{"compound": "BN", "space_group": "F-43m", "system": "Si migration by the vacancy mechanism, path: the lowest for long-range travel, on B's site, paired with a vacancy of B, charge -2", "method": "DFT (PBEsol)", "remark": "not checked against measurements", "migration energy barrier [eV]": 3.60, "volume of migration, defined as +∂E_m/∂p [Å3]": 0.7, "dE_m/dε for in-plane biaxial strain, (001) plane (ε > 0 in tension, min. over orientations) [meV/%]": -122, "dE_m/dε for in-plane biaxial strain, (001) plane (ε > 0 in tension, max. over orientations) [meV/%]": 145, "minimum strain derivative of the migration barrier over orientations, uniaxial stress along [110] (tensile strain positive) [meV/%]": -62, "max. dE_m/dε over orientations (uniaxial stress ∥ [110], tensile ε > 0) [meV/%]": 77}
{"compound": "TaSi2", "space_group": "P6222", "system": "Mo migration by the vacancy mechanism, on Ta's site, paired with a vacancy of Ta", "method": "r2SCAN meta-GGA", "remark": "not checked against measurements; an upper bound; a lower path may be missing; activation energies built on it missed their lab check", "migration barrier E_m (∥ [001]) [eV]": 5.89, "upper-bound activation energy for migration in three dimensions [eV]": 5.97, "E_saddle,max (solute hops) − E_min (solute–vacancy pair) [eV]": 5.74}
{"compound": "monoclinic HfO2", "system": "interstitial vanadium diffusion, path: the lowest for long-range travel along one line, charge +2", "method": "HSE06 hybrid DFT", "remark": "not checked against measurements", "migration energy barrier [eV]": 2.59}
{"compound": "WSi2", "space_group": "I4/mmm", "system": "migration of the W vacancy, self-diffusion", "method": "r2SCAN meta-GGA", "remark": "not checked against measurements; a structure wasn't relaxed in its final electronic state; activation energies built on it missed their lab check", "activation energy for migration within the (001) plane [eV]": 7.20, "upper-bound activation energy for migration in three dimensions [eV]": 9.98}
{"compound": "AlTi2C", "space_group": "P63/mmc", "system": "Mo_i diffusion", "method": "PBEsol on r2SCAN geometries", "remark": "not checked against measurements", "activation energy for migration within the (001) plane [eV]": 0.78, "transition-state solution energy of Mo, highest saddle, vs. elemental bulk Mo [eV]": 3.06}
{"compound": "α-quartz SiO2", "system": "Cr_i diffusion, path: the lowest for long-range travel along one line, charge +2", "method": "HSE06 hybrid DFT", "remark": "not checked against measurements", "migration energy barrier [eV]": 0.37, "volume of migration, defined as +∂E_m/∂p [Å3]": 5.3}
{"compound": "Zr", "space_group": "P63/mmc", "system": "Cu migration by the interstitial mechanism", "method": "PBEsol on r2SCAN geometries", "remark": "not checked against measurements; a lower path may be missing; activation energies built on it missed their lab check", "migration barrier in all three dimensions [eV]": 0.21}
{"compound": "the Al vacancy on Al-terminated CsCl-type NiAl(210)", "system": "ideal cut, lowest-energy termination", "method": "RPBE", "remark": "the same calculation in r2SCAN missed its lab check on pure metals' adatoms", "migration energy E_m for motion along [001] [eV]": 0.96, "activation energy Q for [001] diffusion, formation plus migration, at exact stoichiometry and 300 °C [eV]": 1.27, "migration energy E_m for motion across [001] [eV]": 2.06, "diffusion activation energy Q = E_f + E_m across [001], stoichiometric crystal at 300 °C [eV]": 2.37}